{"formula": "an O vacancy holding one H in amorphous In-Ga-Zn oxide (In:Ga:Zn = 10:1:1)", "case": "Fermi level at the conduction band minimum, against ½O2 and ½H2", "xc": "HSE06 (relaxed in HSE06)", "remark": "a learned potential made the glass; not checked against measurements", "site-to-site standard deviation of the formation energy in charge state +1 [eV]": 0.32}
{"formula": "β-Si3N4(0001) surface with OH and NH densities of 6.0 and 6.0 nm⁻², respectively", "case": "reaction O-[C3H9Si]* + MoCl5 → O-MoCl4* + [C3H9Si]Cl at a full inhibitor layer of (dimethylamino)trimethylsilane (bound by SiMe3(NMe2) + H* → SiC3H9* + C2H7N; 2.0 per nm²), in-plane cell area 1.50 nm²", "xc": "optB88-vdW//r2SCAN+rVV10", "remark": "not checked against measurements; from a constrained structure, not a true saddle; the slab has a lower form", "transition-state energy relative to the separated reactants [eV]": 1.52, "activation energy from the adsorbed state [eV]": 2.12}